C2P2O6S2 (C2/c, no. 15), under an applied pressure of 6 GPa | HSE12s | calculated minimum direct energy gap 2.714 eV | direction-averaged hole mass mh (harmonic mean) 0.914 mₑ
FeNi2Nb (P4/mmm, no. 123) | rVV10 | net magnetization 0.52 Bohr magnetons per atom
Ga3Ru8V4Si (Pmmm, no. 47), ε_[010] = -3%, uniaxial | rSCAN | density of electronic states g(E) within roughly 0.4 eV on either side of the Fermi level 0.504 states/eV per atom
Ir7CoZn4 (C2, no. 5) | DFT-PBEsol | density of electronic states g(E) within roughly 0.4 eV on either side of the Fermi level 0.956 states/eV per atom | near-EF spin polarization -0.33 % | largest atomic spin magnetic moment 1.480 μ_B